L12 ErAl3: theory against experiment

Density
- calculated, DFT (r2SCAN): 5.54 g/cm³
- measured: 5.498 g/cm³ (X-ray density)